Calculated properties

| Crystal | Symmetry | System | Theory | Remark | Result |
|---|---|---|---|---|---|
| N dangling bond (backed by two Si and one Ga) near the interface of Si3N4 on the polar faces of GaN | - | 1.3 Å into the amorphous Si3N4 from interface 1, the Ga face, (0001), of GaN against Si3N4, total charge 0, reaction: N-H + H′2 → N-H′ + HH′ | r2SCAN+rVV10 | one path at one site in one model; an end point may not be fully relaxed; more than one step, with one saddle converged; not checked against measurements | forward reaction barrier 1.17 eV |
| ordered Ge0.25Si0.75 | P-4m2, no. 115 | Nb_{Ge}, an ordered alloy, with the pure elements as reservoirs | r2SCAN with HSE06 band edges | not checked against measurements | energy of defect formation with the Fermi level at the gap centre 3.05 eV; favoured charge state with the Fermi energy at the middle of the band gap 0.00 e |
| elementary step CH2CC* + * → CHCC* + H* on Mo(111) | - | - | optB88-vdW//rev-vdW-DF2 | not checked against measurements | ΔrE for separately adsorbed species 0.02 eV |
| gaseous Li(OH) | - | name: hydroxolithium | r2SCAN-D4//ωB97X-D3(BJ) | not checked against measurements; more diffuse functions might bind the anion more | adiabatic electron affinity (AEA) 0.27 eV; first VDE of the corresponding monoanion 0.26 eV |
| Ga-doped rocksalt Al0.67Sc0.33N with 33.3% of the cation sites substituted | - | stress-free, one quasi-random Sc16Al16Ga16N48 cell | r2SCAN+rVV10 | - | average QTAIM atomic charge of Ga 1.71 e; average QTAIM atomic charge of Sc 1.91 e; average QTAIM atomic charge of Al 2.52 e; average QTAIM atomic charge of N -2.04 e |
| gas-phase dissociation Se(tBu)Cl⁻ → SeCl⁻ + tBu | - | - | ωB97M-V//ωB97X-D3(BJ) | not checked against measurements | energy of dissociation at 0 K 1.56 eV |
| elementary step SiF2* + * → SiF* + F* on Mo5Si3(110) with Si termination | - | - | harmonic transition-state theory on RPBE//rev-vdW-DF2 | - | decadic logarithm of the forward rate coefficient in s⁻¹ at 200 °C 1.2; decadic logarithm of the forward rate coefficient in s⁻¹ at 300 °C 3.1; decadic logarithm of the forward rate coefficient in s⁻¹ at 400 °C 4.5; log10 kb (s⁻¹ per site, unit coverages) at 300 °C 7.4; log10 γ at 300 °C, γ = reaction probability per gas-surface collision 0.0 |
| pair of neutral As and Sn atoms in vacuum | - | lowest electronic state found, spin-unrestricted | scalar-relativistic r2SCAN | spin-contaminated, so the true ground state's may differ | 2M_S at R = 0.4 Å 1 |
| an isolated pair of neutral Co and Se atoms | - | lowest electronic state found | scalar-relativistic r2SCAN | - | energy of the second-lowest electron configuration found relative to the lowest at r = 1.6 Å 0.65 eV; energy of the second-lowest electron configuration found relative to the lowest at r = 1.8 Å 0.70 eV; energy of the second-lowest electron configuration found relative to the lowest at r = 2 Å 0.57 eV |
| model 2 of the SiO2/Si(110) interface | - | Si dangling bond (backed by three Si, a centre of the Pb family) near the interface, 2.2 Å into the Si from interface 2 | hybrid DFT (HSE06) | one site in one model; this method failed its lab check | (0/-1) charge transition level above the VBM of amorphous SiO2 4.54 eV; conduction band minimum of amorphous SiO2 minus the (0/-1) charge transition level 2.93 eV |
| an interstitial N2 molecule in amorphous In-Ga-Zn oxide (In:Ga:Zn = 5:1:6) | - | charge 0, as an N2 molecule, with N bonded to Zn at 2.42 Å, and N bonded to Zn at 2.36 Å | DFT (r2SCAN) | a learned potential made the glass | length of the N-N bond 1.098 angstrom; maximum harmonic wavenumber ν̃_max of the defect atoms, host held fixed 2328 cm⁻¹; average Bader charge of those N atoms -0.08 e |
| aq. reaction producing HCl + SiF(OSiH3)3 from HF + SiCl(OSiH3)3 | - | undissociated molecules at 1 mol/L in pure water, no explicit solvent | ωB97M-V/C-PCM//B3LYP-D4 | checked against only a few measurements | reaction Gibbs energy ΔrG at 25 °C -45.1 kJ/mol |
| OsSi as a non-crystalline solid | - | melt-quenched, atoms at rest | r2SCAN + Kubo-Greenwood on PBEsol geometries | this method missed its lab check on glasses; the true value may be far higher, owing to localization; not fully relaxed; a learned potential made the glass | residual resistivity ρ0 388 μΩ·cm |
| gas-phase dissociative ionization e⁻ + SiH2Me → SiH2⁺ + CH3 + 2 e⁻ | - | - | ωB97M-V//ωB97X-D3(BJ) | not checked against measurements | minimum energy thermochemically required for the reaction at 0 K 11.71 eV |
| gas-phase dissociative electron attachment e⁻ + CHCl=CHCl → CHClCCl⁻ (as loosely held pieces) + H | - | parent molecule: (Z)-1,2-dichloroethylene | ωB97M-V//ωB97X-D3(BJ) | not checked against measurements | minimum energy thermochemically required for the reaction at 0 K 1.71 eV |
| InGaZnO4 in a low-density amorphous state at 4.75 g/cm³ | - | O atom (bonded to 2 In and 1 Ga; 3.50 Å from the defect) at an O vacancy holding one H (charge +1; as H on metal; the missing O was bonded to 2 In and 1 Ga; nearest metals Ga at 1.9 Å, In at 2.4 Å, In at 2.9 Å, Zn at 3.3 Å and Zn at 4.0 Å) | HSE06 on r2SCAN geometries | such values missed their lab check; a learned potential made the glass | C_Q(¹⁷O) 5.31 MHz |
| SiH3(NEt2) adsorbed on α-cristobalite SiO2(101) with 4.9 single silanols per nm² | - | coverage 0.61 per nm², intact | r2SCAN+rVV10 | - | adsorbate net charge from Bader analysis 0.09 e; adsorption-induced vacuum level shift -0.38 eV |
| aqueous [MoF(OH)4(H2O)]⁻ | - | distorted octahedral, triplet | ωB97M-V/SMD//B3LYP-D4 with no outer waters | - | Mo–F Wiberg BO 0.43; minimum molybdenum–hydroxide Wiberg bond index 0.55; greatest Wiberg bond index from Mo to a hydroxido ligand 0.82; molybdenum–water Wiberg bond order (WBO) 0.21 |
| bare (110) face of tungsten | - | HfCl4 adsorbed on a full inhibitor layer of butanal (bound by butanal → C4H7O* + ½ H2; 4.0 per nm²), less one molecule per cell,, 1.48 nm² cell, gas at 10 Pa | transition-state theory on rev-vdW-DF2//r2SCAN+rVV10 | not checked against measurements; with estimated vibrations | log10 of the equilibrium fractional coverage by the intact molecule at 250 °C, ignoring reactions 0.0 |
| an isolated pair of neutral Co and Zn atoms | - | lowest electronic state found, the interaction energy over the bare nuclei's repulsion | scalar-relativistic r2SCAN | not checked against measurements; r2SCAN's free Co atom has a configuration that isn't the lowest in CCSD(T) | screening function at r = 0.9 Å 0.0111; screening function at r = 1 Å 0.00753; screening function at r = 1.1 Å 0.00513; screening function at r = 1.2 Å 0.00352; screening function at r = 1.3 Å 0.00242; screening function at r = 1.4 Å 0.00164 |
| the aqueous equilibrium [Cu(OH)(H2O)5]⁺ ⇌ [Cu(OH)2(H2O)3] + H2O + H⁺ | - | - | PBE0-D3(BJ)/SMD//B3LYP-D4 with 12 explicit outer waters | the same calculation in ωB97M-V/SMD missed its lab check; the method's mean absolute error on like measurements is 2.2 log units | acid dissociation exponent at 25 °C 7.0 |
| the gas-phase dissociation VO2(OH)⁻ → VO(OH)⁻ + O | - | - | ωB97M-V//ωB97X-D3(BJ) | not checked against measurements; unsure, as CCSD(T) disagrees | energy of dissociation at 0 K 6.65 eV |
| bare Ru(0001) | - | reaction HfCp(NMe2)3 → C11H22HfN3* + H* (by C-H scission; HfCp(NMe2)3 = (cyclopentadienyl)tris(dimethylamido)hafnium) at a full inhibitor layer of trimethoxy(propyl)silane (bound by Si(nPr)(OMe)3 → SiC6H15O3* + ½ H2; 1.9 per nm²), 1.57 nm² cell | r2SCAN+rVV10 | an unconfirmed saddle; the inhibitors move aside, over an unknown barrier | C–H distance of the forming or breaking bond in the activated complex 1.66 angstrom; H–Ru distance of the forming or breaking bond in the activated complex 1.66 angstrom; C–Ru distance of the forming or breaking bond in the activated complex 2.41 angstrom |
| gas-phase ion-pair formation e⁻ + Mg(SMe)2 → Mg(SMe)⁺ + SMe⁻ + e⁻ | - | - | PBE0-D3(BJ)//ωB97X-D3(BJ) | not checked against measurements | minimum energy thermochemically required for the reaction at 0 K 8.47 eV |
| wurtzite CoO(0001) with 5.7 bridging OH per nm² (a model of cobalt's native oxide) | - | reaction Mo(CO)6 → Mo(CO)5* + CO, 1.40 nm² cell | r2SCAN+rVV10 | - | Bader net atomic charge of the reacting O at the saddle point -1.22 e; Bader net atomic charge of the reacting Mo at the saddle point 1.48 e; Bader net atomic charge of the reacting C at the saddle point 0.83 e |
| one Nb atom on free-standing monolayer 1H-TaS2 with one S vacancy in the upper face | - | - | RPBE on rev-vdW-DF2 geometries | not checked against measurements | ΔE‡ for passage through the sheet from the most stable site 2.20 eV |
| a free-standing (001) film of 6 cation layers cut from polar orthorhombic (Pca21) HfO2 | - | polar axis c, 1×2 cell, with 2 × (OH⁻ added on the positive face and H⁺ added on the negative face), doped with 2 Lu for Hf and 1 O vacancy per 52 Å² cell, dopants in the outermost cation layer at the polarization's positive face | r2SCAN+rVV10 | not checked against measurements; includes a lasting rearrangement of the host | site-averaged lutetium effective coordination number 5.15; ⟨d_bond⟩ of Lu 2.178 angstrom; mean net atomic charge of Lu from Bader analysis 2.12 e; closest Lu···Lu contact distance 3.39 angstrom; smallest separation between lutetium and a vacant oxygen site 2.49 angstrom; bond-vector change averaged over bonds far from the dopants 0.01 angstrom |
| gas-phase reaction InMe2(NMe2) → InHMe2 + MeN=CH2 | - | - | r2SCAN-D4//PBE0-D3(BJ) | not checked against measurements | ΔH_rxn at 298 K 117.6 kJ/mol |
| reaction Ir(acac)2* → Ir(acac)* + acac* on Si-terminated IrSi(011) (axes b < a < c) | - | acac: acetylacetonate | rev-vdW-DF2 | - | transition-state Ir–O bond length for the bond being broken 3.24 angstrom; rigid-slab imaginary frequency at the first-order saddle point, given as a positive number 31 cm⁻¹; net Bader charge on the adsorbate in the activated complex -2.13 e; zero-point vibrational energy correction to the forward reaction barrier -0.01 eV |
| gas-phase reaction Hf(NMe2)3(StBu) → Hf(NMe2)3(SH) + Me2C=CH2 | - | - | ωB97M-V//PBE0-D3(BJ) | not checked against measurements | ΔH_rxn at 298 K 64.2 kJ/mol; ΔGr at 298 K and 1 bar 5 kJ/mol; ΔGr at 500 K and 1 bar -37 kJ/mol; ΔGr at 700 K and 1 bar -79 kJ/mol |
| wurtzite beryllium monoxide | - | Zn_{Be}, charge -2, no free-carrier scattering, 1e20 defects/cm³, averaged over directions | HSE06 (partly with r2SCAN force constants) + T-matrix and Boltzmann transport | the same calculation in r2SCAN missed its lab check on dopants that give free carriers; the defect's scattering is probably a little low | reduction in lattice thermal conductivity at 300 K 71 %; Δ(1/κ) at 300 K 6.4 m K/kW |
| amorphous In-Ga-Zn oxide (In:Ga:Zn = 1:2:1) | - | In atom (neighbours O at 2.10, 2.10, 2.11, 2.13 and 2.20 Å; nearest metal Ga at 2.98 Å; 5.59 Å from the defect) at an O vacancy holding one H (charge 0; as H on metal; the missing O was bonded to 1 In, 1 Ga and 1 Zn; nearest metals Ga at 1.8 Å, In at 2.1 Å, Zn at 2.5 Å, Ga at 2.9 Å and Zn at 3.1 Å) | DFT (r2SCAN) | not checked against measurements; a learned potential made the glass; it may ionize in a larger cell; this method's Ga and In couplings were 30 to 70% too small in two measured radicals; the isotropic part lacks core polarization; this form is never the stable one in HSE06 | Fermi contact term for ¹¹⁵In 209 MHz; weakest principal hyperfine coupling to the indium-115 nucleus 204 MHz; principal value of A(¹¹⁵In) with the second-largest magnitude 205 MHz; principal value of A(¹¹⁵In) with the largest magnitude 220 MHz |